DFT results

optB88-vdW//r2SCAN+rVV10 gives the reaction SiH(NMe2)3 → Si(NMe2)3* + H* (SiH(NMe2)3 = tris(dimethylamino)silane) on bare W(110) (1.13 nm² cell) (remark: not checked against measurements) a ΔE_rxn (separated reactants → adsorbed products) of -3.15 eV.

optB88-vdW//rev-vdW-DF2 gives the reaction Mo(CH2CHCH2)Cp(CO)2* + H* → Mo(CH2CHCH2)(CO)2* + CpH* on Mo(321) (remark: this method puts whole depositions too far uphill) a reaction energy at infinite separation of the adsorbed species of -0.48 eV.

r2SCAN+rVV10//rev-vdW-DF2 gives the surface reaction CHCC_ads → CH_ads + C2_ads over Ni(111) (remark: not checked against measurements) a reaction energy at infinite separation of the adsorbed species of 0.19 eV.

RPBE//rev-vdW-DF2 predicts that cyclo[C(CHC)CHCHCHCH](ads) + O(ads) → cyclo[C(CHC)CCHCHCH](ads) + OH(ads) on Ru(0001) (remark: not checked against measurements) has a reaction energy at infinite separation of the adsorbed species of 1.30 eV.

HSE06-D3(BJ)//r2SCAN+rVV10 with a ωB97M-V cluster correction gives the reaction O-Ta(NMe2)4* + H → O-Ta(NMe2)3* + HNMe2 (ligand's removal by a hydrogen atom; following O-H* + Ta(NMe2)5 → O-Ta(NMe2)4* + HNMe2; the grafted Ta is bonded to one O of the surface) on SiO2(101) surface (α-cristobalite) bearing 4.9 OH/nm² as single silanols (surface cell area 1.63 nm²) (remark: not checked against measurements; other bonds change too) an E(separated products) − E(separated reactants) of -1.05 eV, a reaction energy from separated reactants to adsorbed products, before desorption of -2.08 eV and an energy cost of desorbing the gaseous product from the surface of 1.03 eV.

ωB97M-V//r2SCAN+rVV10 with a CCSD(T) cluster correction predicts that the reaction H(g) + H* → H2(g) (abstraction by a radical) at a surface Si atom on H-covered Si(001)-2×1 (2.36 nm² cell) (remark: not checked against measurements) has an E(separated products) − E(separated reactants) of -1.04 eV, a reaction energy from separated reactants to adsorbed products, before desorption of -1.08 eV and an energy cost of desorbing the gaseous product from the surface of 0.03 eV.

RPBE//rev-vdW-DF2 predicts that the reaction Ta(HBr)(NH2)Br2* → Ta(NH2)Br2* + HBr* on N-terminated ε-TaN(10-11) (remark: this method puts whole depositions too far uphill) has a reaction energy at infinite separation of the adsorbed species of -0.50 eV.

RPBE//r2SCAN+rVV10 gives the reaction H* + H* → H2(g) (recombinative desorption) at the two atoms of one dimer (Si-H and Si-H) on otherwise clean germanium (001)-(2×1) surface whose top atomic layer is silicon (surface cell area 2.56 nm²) (remark: not checked against measurements) a reaction energy including product desorption of 1.64 eV, a surface reaction energy excluding product desorption of 1.65 eV and an energy cost of desorbing the gaseous product from the surface of -0.01 eV.

optB88-vdW//rev-vdW-DF2 gives the reaction CCH2CH2CCCH2CHC* → CH2CCCH2CHC* + CH2C* on Ir(211) (remark: not checked against measurements) a reaction energy at infinite separation of the adsorbed species of 0.14 eV.

RPBE//rev-vdW-DF2 predicts that RhCl(PF3)2* + AlI2* → Rh(PF3)2* + AlClI2* on RhAl(110) (Al/Rh termination) (remark: this method puts whole depositions too far uphill; a pose with a barely broken bond is lower) has a reaction energy at infinite separation of the adsorbed species of -0.83 eV.

optB88-vdW//rev-vdW-DF2 predicts that the dissociation of adsorbed Al(CH3)ClF into adsorbed Al(CH3)F and Cl on the Al/Ir-terminated IrAl(110) surface (remark: this method puts whole depositions too far uphill) has a reaction energy at infinite separation of the adsorbed species of 0.12 eV.

r2SCAN+rVV10//rev-vdW-DF2 gives the reaction between adsorbed IrH and adsorbed H giving adsorbed Ir and adsorbed H2 on Si-terminated IrSi(011) (indexed with b < a < c) (remark: this method puts whole depositions too far uphill) a reaction energy at infinite separation of the adsorbed species of 1.23 eV.

optB88-vdW//rev-vdW-DF2 gives Al(N(CH3)2)Br2* decomposition to Al(N(CH3)2)Br* + Br* over the Al/Sc-terminated (111) surface of Al3Sc (remark: this method puts whole depositions too far uphill) a reaction energy at infinite separation of the adsorbed species of -0.15 eV.

HSE06-D3(BJ)//r2SCAN+rVV10 predicts that the reaction O-H* + HfCp2Cl2 → O-Hf(C5H5)Cl2* + CpH (HfCp2Cl2 = dichlorobis(cyclopentadienyl)hafnium) at a full inhibitor layer of butanethiol (bound by BuSH + OH* → C4H9S* + H2O; 3.3 per nm²) on amorphous HfO2 with 6.7 OH per nm² (1.19 nm² cell) (remark: not checked against measurements; a surface atom is drawn up, over an unknown barrier; one patch of a glass that a learned potential made) has a ΔE_rxn (separated reactants → adsorbed products) of 0.20 eV and an E(separated products) − E(separated reactants) of 0.44 eV.

r2SCAN+rVV10//rev-vdW-DF2 gives the reaction Mo(NH)F2* + H* → Mo(NH)F* + HF* on Mo/N-terminated β-Mo2N(001) (remark: this method puts whole depositions too far uphill) a reaction energy at infinite separation of the adsorbed species of 1.46 eV.

rev-vdW-DF2//r2SCAN+rVV10 predicts that the reaction O-H* + O-AlEt2* → (O)2AlEt* + C2H6 (later ligand exchange; following O-H* + AlEt3 → O-AlEt2* + C2H6; the grafted Al is bonded to one O and one OH of the surface) on hydroxylated (0001) surface of α-Al2O3 with a bridging OH density of 15.3 nm⁻² (surface cell area 1.37 nm²) (remark: not checked against measurements) has a reaction energy including product desorption of -1.07 eV, a surface reaction energy excluding product desorption of -1.31 eV and an energy cost of desorbing the gaseous product from the surface of 0.24 eV.